According to MS0, the S_Se defect (site 2 of 4) in a sheet of Mo2WSe4Te2 (1 out of 12) (remark: doubtful) has a VBM depth below vacuum of 5.50 eV.
According to MS1, the (010) monoclinic BaN6 surface (space group P21/m) (6.5 Å thick film) has a VBM depth below vacuum of 5.17 eV.
According to PBEsol, KNa2Pb2Cl8 (space group P-1) (remark: doubtful: it relaxed to a cell whose proportions differ from the given one's by over 8%) has a formation energy of -1.36 eV atom⁻¹.
According to r²SCAN+D3(BJ), a freestanding sheet of monoclinic ordered W0.5Mo0.5S1.5Se0.5 (space group P2/m) (thickness 1 layer) (remark: doubtful) has a VBM depth below vacuum of 5.67 eV.
At the r²SCAN+D3(BJ) level, trigonal VHf4S9Te (space group P3m1) shows a mean density of states in a window of roughly ±0.4 eV centred on EF of 0.185 states/eV per atom, a DOS spin polarization near EF of 57.33 % and a maximum spin magnetic moment on a single atom of 1.505 μB.
At the HSEsol level, a (100)-oriented slab of SnInPd2Sr (thickness: approx. 9 Å, indexing: ordered cell) shows a mean density of states in a window of roughly ±0.2 eV centred on EF of 0.480 states/eV per atom.
At the HISS+SOC level, the (001) orthorhombic InLuO3 surface (space group Pnma) (10.8 Å thick film) shows an electron affinity (EA) of 3.37 eV.
At the SevenNet-0 (machine-learned potential) level, the Fe_Pd (q = 0) defect in cubic PdFe4Nb (space group F-43m) (24 atoms per supercell, pure elements as reference) shows a formation enthalpy of -0.30 eV.
According to HSEsol, a neutral H interstitial in Cd6SSe5 (space group Cmmm) (24-atom cell) has a mean density of states in a window of roughly ±0.4 eV centred on EF of 0.062 states/eV per atom.
According to HSE06, a neutral Ge vacancy (site 2 of 2) in YGe2TaO8 (space group I-4) (24-atom cell) has a theoretical largest energy gap near the Fermi level of 2.373 eV, a theoretical energy separation between the highest filled and lowest empty states of 2.373 eV, a total magnetic moment per cell of 4 μB and a maximum spin magnetic moment on a single atom of 0.715 μB.
At the HISS level, the (110) cubic CrRb3H6 surface (space group Fm-3m) (12.3 Å thick film) shows an electron affinity (EA) of 1.29 eV.
At the MS-B86bl level, the (11-20) hexagonal Nb4B2SnS surface (space group P-6m2) (8.2 Å thick film) (remark: doubtful: it includes the strain energy of another functional's geometry) shows a surface energy per unit area of 2.46 J/m2.
According to r²SCAN, trigonal Ga2AlIn3As3Sb3 (space group P31m) has a density of 5.298 g/cm3, a mean nearest-neighbour (NN) spacing of 2.559 angstrom, an a of 7.483 angstrom, a unit-cell edge length c of 7.116 angstrom, an average distance from Ga to its 4 nearest neighbors of 2.605 angstrom and an average distance from Al to its 4 nearest neighbors of 2.616 angstrom.
According to LDA, the (001) monoclinic NbCa2N3 surface (space group C2/c) (10.5 Å thick film) has a VBM depth below vacuum of 3.40 eV.
According to r²SCAN, the (110) surface of Ba4Mg3Ag (space group P4/mmm) (11.9 Å film) has a surface energy per unit area of 0.43 J/m2.
At the r²SCAN+D3(BJ) level, monoclinic ordered Al0.5Ga0.5Se (space group Cm) shows a harmonic average of the effective mass of holes over crystal directions of 0.404 m0, a Voigt–Reuss–Hill shear modulus of 18.75 GPa, a VRH-averaged elastic modulus E of 46.74 GPa, an enthalpy of mixing ΔH_mix from the R-3m end members GaSe and AlSe of -20.65 meV atom⁻¹ and a VRH Poisson's ratio of 0.247.
At the r²SCAN level, tetragonal Hg4KAs3 (space group P4/mmm) shows a theoretical electronic band gap of 0.00 eV.
According to r²SCAN+D3(BJ)-ATM, the (11-20) rhombohedral V3PO7 surface (space group R3m) (12.0 Å thick film) (remark: doubtful: it includes the strain energy of another functional's geometry) has a surface energy per unit area of 1.71 J/m2.
According to PBEsol, the (11-20) surface of Si3C (space group P-6m2) (5.1 Å film) has a vacuum work function of 4.99 eV.
At the r²SCAN+rVV10 level, the (110) surface of V5Cr3 (space group P4/mmm) (8.2 Å film) (remark: doubtful: it includes the strain energy of another functional's geometry) shows a surface energy per unit area of 3.23 J/m2.
According to PBEsol+DMFT, Fe substituting for Al in BaAl2O4 (space group P6322) (8.33% Fe) has a largest long-lived d-shell local moment in the paramagnetic state of 4.655 μB and an instantaneous d-shell moment (maximum over sites) of 4.686 μB.
At the r²SCAN level, monoclinic Zn4Hg2SeTe5 (space group Cm) shows an a of 14.52 angstrom, a length of lattice vector b of 4.378 angstrom and a unit-cell edge length c of 12.43 angstrom.
At the HSE06 level, tetragonal NbHfAlO6 (space group P42nm) shows a theoretical largest energy gap near the Fermi level of 4.063 eV and a theoretical energy separation between the highest filled and lowest empty states of 4.063 eV.
At the HISS level, the (001) surface of YMoO3 (space group Pnma) (10.4 Å film) (remark: not the ground state) shows an electron affinity (EA) of 1.93 eV.